1. intermetallic YMg₇Cu₅ (Imm2): DFT (r2SCAN) colour CIELAB (L*) 83, colour CIELAB (a*) 6, colour CIELAB (b*) 4, colour CIELAB (C*) 7
2. intermetallic Mg₃HfPd₄ (P4/mmm): DFT (r2SCAN) elastic constant (C11) 119 GPa, elastic constant (C12) 85.0 GPa, elastic constant (C13) 97.3 GPa, elastic constant (C33) 130 GPa, elastic constant (C44) 51.6 GPa, elastic constant (C66) 62.8 GPa